DFT results

Calculations on tetragonal Co2Pd3Si10 (space group No. 139) with AM05 yield a density of electronic states g(E) within roughly 0.4 eV on either side of the Fermi level of 0.261 states/eV per atom. With optB88-vdW, we obtain for tetragonal Sr3TiMoO7 (space group No. 107) (+3% biaxial strain in the (100) plane) a density of electronic states g(E) within roughly 0.4 eV on either side of the Fermi level of 0.239 states/eV per atom. With PBE, we obtain for trigonal TaSi5C6 (space group No. 156) a density of electronic states g(E) within roughly 0.4 eV on either side of the Fermi level of 0.153 states/eV per atom. Calculations on monoclinic TaNb3O8 (space group No. 10) with PBE+D3(BJ) yield a density of electronic states g(E) within roughly 0.4 eV on either side of the Fermi level of 0.609 states/eV per atom. Calculations on Sn3Si3C4Ge2 (space group P3m1) (+1% uniaxial strain along [1-100], other dimensions held) with rev-vdW-DF2 yield a density of electronic states g(E) within roughly 0.4 eV on either side of the Fermi level of 0.148 states/eV per atom, a ΔE vs. the undeformed cell of 0.786 meV per atom and an axial stress under uniaxial loading (tensile positive) of 1.729 GPa. Calculations on orthorhombic Ag2Co2AlGaO6 (space group No. 25) (no spin) with PBE yield a density of electronic states g(E) within roughly 0.4 eV on either side of the Fermi level of 0.465 states/eV per atom and a ΔE vs. the FM-initialized calculation of 457.2 meV per Co atom. With PBEsol, we obtain for tetragonal NbZrSi2O8 (space group No. 119) (+3.6% uniaxial strain along [001], other dimensions held) a density of electronic states g(E) within roughly 0.4 eV on either side of the Fermi level of 0.281 states/eV per atom, a ΔE vs. the undeformed cell of 19.93 meV per atom and an axial stress under uniaxial loading (tensile positive) of 15.95 GPa. With PBE, we obtain for orthorhombic Co2PtPd (space group No. 47) (no spin) a density of electronic states g(E) within roughly 0.4 eV on either side of the Fermi level of 2.300 states/eV per atom. Calculations on hexagonal Fe2Mo (space group No. 194) (-1% uniaxial strain along [11-20]) with PBEsol (remark: doubtful) yield a density of electronic states g(E) within roughly 0.4 eV on either side of the Fermi level of 1.210 states/eV per atom, a spin polarisation in the vicinity of the Fermi level of 10.25 % and a largest single-site spin moment (m_max) of 1.181 μB. With PBE, we obtain for murdochite-type Ni6MnO8 (space group Fm-3m) (-1.5% uniaxial strain along [110]) (remark: not the ground state) a density of electronic states g(E) within roughly 0.4 eV on either side of the Fermi level of 0.487 states/eV per atom, a spin polarisation in the vicinity of the Fermi level of -13.23 %, a largest single-site spin moment (m_max) of 2.733 μB, a ΔE vs. the undeformed cell of 1.023 meV per atom and an axial stress under uniaxial loading (tensile positive) of -2.055 GPa. With PBEsol, we obtain for hexagonal NbW2MoS8 (space group No. 187) (remark: doubtful) a density of electronic states g(E) within roughly 0.4 eV on either side of the Fermi level of 0.186 states/eV per atom. With r2SCAN+rVV10, we obtain for AuCu5Sn6 (space group P-3m1) (at 8 GPa) a density of electronic states g(E) within roughly 0.4 eV on either side of the Fermi level of 0.280 states/eV per atom. With PBE, we obtain for orthorhombic PtNiSi2 (space group No. 26) (+0.8% biaxial strain in the (010) plane) (remark: doubtful: the average over energy may be far from the value at the Fermi level itself, and can even change the other way) a density of electronic states g(E) within roughly 0.4 eV on either side of the Fermi level of 0.288 states/eV per atom. Calculations on monoclinic Mo6C5 (space group No. 12) with PBE yield a density of electronic states g(E) within roughly 0.4 eV on either side of the Fermi level of 0.607 states/eV per atom. Calculations on MoReSn2S8 (space group P3m1) (-1.5% biaxial strain in the (0001) plane) with PBE+D3(BJ) yield a density of electronic states g(E) within roughly 0.4 eV on either side of the Fermi level of 0.247 states/eV per atom, a ΔE vs. the undeformed cell of 6.804 meV per atom and an avg. in-plane stress (+ = tension) of -3.709 GPa. With rSCAN, we obtain for Hf2VC3 (space group P21/m) a density of electronic states g(E) within roughly 0.4 eV on either side of the Fermi level of 0.311 states/eV per atom. Calculations on orthorhombic NbW3Se8 (space group No. 25) (-3% uniaxial strain along [100]) with LAK yield a density of electronic states g(E) within roughly 0.4 eV on either side of the Fermi level of 0.242 states/eV per atom. With RPBE, we obtain for Pb2SnSe3 (space group Pmmm) (at 3 GPa) a density of electronic states g(E) within roughly 0.4 eV on either side of the Fermi level of 0.384 states/eV per atom. With optB88-vdW, we obtain for monoclinic MoNbTi2O8 (space group No. 12) a density of electronic states g(E) within roughly 0.4 eV on either side of the Fermi level of 0.416 states/eV per atom, a spin polarisation in the vicinity of the Fermi level of 24.91 % and a largest single-site spin moment (m_max) of 1.332 μB. Calculations on orthorhombic GaB5N3P3 (space group No. 38) with r2SCAN yield a density of electronic states g(E) within roughly 0.4 eV on either side of the Fermi level of 0.275 states/eV per atom. Calculations on trigonal Hf3NbFe8 (space group No. 156) (-0.8% uniaxial strain along [0001]) with PBE yield a density of electronic states g(E) within roughly 0.4 eV on either side of the Fermi level of 1.027 states/eV per atom, a spin polarisation in the vicinity of the Fermi level of -8.95 %, a largest single-site spin moment (m_max) of 1.744 μB, a ΔE vs. the undeformed cell of 0.672 meV per atom and an axial stress under uniaxial loading (tensile positive) of -1.921 GPa. With PBE+D3(BJ), we obtain for monoclinic VSn3S6Se2 (space group No. 10) (+1.6% biaxial strain in the (001) plane, other dimensions held) a density of electronic states g(E) within roughly 0.4 eV on either side of the Fermi level of 0.376 states/eV per atom, a spin polarisation in the vicinity of the Fermi level of 49.36 %, a largest single-site spin moment (m_max) of 0.861 μB, a ΔE vs. the undeformed cell of 5.009 meV per atom and an avg. in-plane stress (+ = tension) of 2.225 GPa. With LDA, we obtain for cubic MnSe2 (space group No. 205) a density of electronic states g(E) within roughly 0.4 eV on either side of the Fermi level of 0.823 states/eV per atom, a spin polarisation in the vicinity of the Fermi level of -86.83 % and a largest single-site spin moment (m_max) of 1.060 μB. In experiments on MnSe2 (pyrite, Pa-3), the ordered moment is 5 μB (for Mn). With LDA, we obtain for MoVS4 (space group P-3m1) (-0.5% uniaxial strain along [1-100]) a density of electronic states g(E) within roughly 0.4 eV on either side of the Fermi level of 0.389 states/eV per atom and a largest single-site spin moment (m_max) of 0.000 μB. With PBE, we obtain for WAsSe4 (space group I41/a) a density of electronic states g(E) within roughly 0.4 eV on either side of the Fermi level of 0.575 states/eV per atom. With PBE, we obtain for orthorhombic MnFe2Ni3 (space group No. 51) (+1.5% uniaxial strain along [001]) a density of electronic states g(E) within roughly 0.4 eV on either side of the Fermi level of 1.030 states/eV per atom, a spin polarisation in the vicinity of the Fermi level of -9.48 %, a largest single-site spin moment (m_max) of 2.652 μB, a ΔE vs. the undeformed cell of 1.345 meV per atom and an axial stress under uniaxial loading (tensile positive) of 2.700 GPa. Calculations on Ti12Cd2TlSn (space group P-6m2) with PBE yield a density of electronic states g(E) within roughly 0.4 eV on either side of the Fermi level of 1.232 states/eV per atom. Calculations on NbTi3O8 (space group C2/m) (-2.4% biaxial strain in the (100) plane) with r2SCAN (remark: doubtful: the average over energy may be far from the value at the Fermi level itself, and can even change the other way) yield a density of electronic states g(E) within roughly 0.4 eV on either side of the Fermi level of 0.335 states/eV per atom. With PBE, we obtain for orthorhombic BaFe2S3 (space group No. 63) (+1.5% uniaxial strain along [100], other dimensions held) (remark: doubtful) a density of electronic states g(E) within roughly 0.4 eV on either side of the Fermi level of 0.671 states/eV per atom, a ΔE vs. the undeformed cell of 0.961 meV per atom and an axial stress under uniaxial loading (tensile positive) of 1.208 GPa. Calculations on MgTi4O8 (space group R-3m) (+0.8% biaxial strain in the (0001) plane) with GFN1-xTB (tight binding) yield a density of electronic states g(E) within roughly 0.4 eV on either side of the Fermi level of 0.720 states/eV per atom. With PBEsol, we obtain for monoclinic Zr3Ti4N7 (space group No. 12) (+0.8% uniaxial strain along [001]) a density of electronic states g(E) within roughly 0.4 eV on either side of the Fermi level of 0.402 states/eV per atom, a ΔE vs. the undeformed cell of 0.929 meV per atom and an axial stress under uniaxial loading (tensile positive) of 3.629 GPa. Calculations on monoclinic Ti2HfO5 (space group No. 8) (-1.2% biaxial strain in the (001) plane) with PBE yield a density of electronic states g(E) within roughly 0.4 eV on either side of the Fermi level of 0.321 states/eV per atom.